Computed values

HfZrO4 (#7), Hf-site W adjacent to interstitial H, polar orthorhombic phase, Hf and Zr in alternate (001) planes, charge -1, spin 1, about C1 symmetry, nucleus: W with 1 H at 1.70 Å and 6 O at 2.05 to 2.20 Å, part of the defect and with the most spin by hybrid DFT (HSE06) (remark: transition-metal guests' couplings missed their lab check; much of the isotropic part may be the PAW potential's error; the PAW potential made test molecules' isotropic parts too large; the orbital term is left out, and may be large; the isotropic part lacks core polarization; in a test radical the isotropic part was over 25% off the all-electron value) → principal ¹⁸³W hyperfine value (smallest in size) -132 MHz, principal ¹⁸³W hyperfine value (middle in size) -166 MHz, principal ¹⁸³W hyperfine value (largest in size) -172 MHz